compound; space group; system; method; remark; change in total cell magnetization due to one vacancy [Bohr magnetons]
As₂Cd₂Se₃Sr₄; P6₃/mmc; neutral vacant Se site (Va_{Se}); r2SCAN+rVV10; -; 0.00
Sr4SnSe2S3; Imm2; neutral Se vacancy; r²SCAN; -; 0.00
Mn2ThU7N16; Amm2; neutral N vacancy; r²SCAN; -; 3.12
Ti2InN; P63/mmc; neutral N vacancy; r²SCAN; -; 0.00
Ca₄Te₅Y; I4/mmm; neutral vacant Te site (Va_{Te}); r2SCAN+rVV10; -; 0.00
CeN₄Zr₂; Pnma; neutral vacant N site (Va_{N}); r²SCAN; unsure; 0.00
Hg2CuTi-type AlMn₂Ni; -; neutral vacant Mn site (Va_{Mn}); r²SCAN; -; 3.54
K2Sr14Ge3Te9; P2; neutral Te vacancy; r2SCAN+rVV10; -; 0.00